First-principles data

Task: estimate the r²SCAN+rVV10 result for NaLiTl2Te2 (Ibam).
Answer: number of electrons in occupied 6s states per Tl atom 1.9, barycentre of the filled part of the Tl 6s band referenced to the valence band edge E_v -4.82 eV, number of electrons in occupied 6p states per Tl atom 1.1, number of electrons in occupied 5s states per Te atom 1.8, barycentre of the filled part of the Te 5s band referenced to the valence band edge E_v -10.11 eV and number of electrons in occupied 5p states per Te atom 4.8